Calculations on In_Bi in BaPd₄Bi₂ (space group P4₂/mnm, tetragonal) (substituted fraction x = 1/8) with DFT-HSE06 yield an energy of substitution of -0.1 eV.
With DFT (LDA), we obtain for a sheet of SnZrO3 (space group R-3) (3 layers) a conduction-band effective mass of 1.28 m_e.
With DFT-PBEsol, we obtain for Mo_Bi (site 1 of 2) in monoclinic BaBiO₃ (space group C2/m, monoclinic) (substituted fraction x = 1/6) a unit-cell edge length a of 10.71 Å, a b lattice parameter of 6.099 Å, a cell parameter along the c axis of 6.182 Å, an average distance from the dopant site to its 6 nearest neighbors of 1.946 Å and a relative change in mean atomic volume of -0.305 %.
With r²SCAN+SOC, we obtain for neutral Li_Nb (site 3 of 3) in LiNb₄O₆ (space group Pmmm, orthorhombic) (calculated in a cell of 33 atoms) (remark: doubtful: the average over energy may be far from the value at the Fermi level itself, and can even change the other way) a density of states within about 0.4 eV of the Fermi energy of 0.184 states/eV per atom.
Calculations on a (112̄0) slab of SrZnBiH (space group P3m1, trigonal) (13.5 Å thin film) with DFT (LDA) (remark: doubtful: it includes the strain energy of another functional's geometry) yield a surface energy of 0.7 J/m2.
Calculations on TaNb2Mo3 (space group Cmm2) with DFT-r2SCAN yield a calculated band-gap energy of 0.0 eV.
Calculations on a (110) slab of MgSc₂Ir (space group Fm3̄m, cubic) (7.0 Å thin film) with v2-sregTM yield a density of states within about 0.2 eV of the Fermi energy of 1.015 states/eV per atom.
With DFT-PBEsol, we obtain for CdHg₂S₃ (space group Cc, monoclinic) (remark: without LO-TO splitting) a highest-frequency Γ mode without LO–TO splitting of 290 cm-1.
With HISS+SOC, we obtain for YGeS (space group P4/nmm, tetragonal) a calculated band-gap energy of 0.0 eV.
With DFT-r2SCAN, we obtain for a (100) slab of LuHOSe (space group P2₁/m, monoclinic) (5.1 Å thin film) a VBM depth below vacuum of 5.6 eV.
With DFT (LDA), we obtain for the (100) surface of MgCu2SiS4 (space group I-42m) (13.4 Å film) a CBM depth below vacuum of 4.8 eV.
Calculations on Ba₂CuF₆ (space group Cmce, orthorhombic) with PBEsol+DMFT yield a largest persistent d-electron local moment in the paramagnet of 0.945 μ_B and a maximum equal-time d-shell moment of 0.976 μ_B.
Calculations on a (101) slab of Hf₅Te₄ (space group I4/m, tetragonal) (7.0 Å thin film) with SOGGA (remark: doubtful: it includes the strain energy of another functional's geometry) yield a surface energy of 1.3 J/m2.
With DFT-HSE06, we obtain for a (110) slab of In₆HgTe₄ (space group P1̄, triclinic) (4.0 Å thin film) a calculated lowest direct bandgap of 1.293 eV.
With DFT-PBEsol, we obtain for a (110) slab of BaSr₂Zn (space group P4/mmm, tetragonal) (11.2 Å thin film) a surface energy of 0.4 J/m2.
Calculations on a (010) slab of Nb₂WRuO₈ (space group Cmmm, orthorhombic) (10.3 Å thin film) with DFT-PBEsol yield a calculated band-gap energy of 0.0 eV.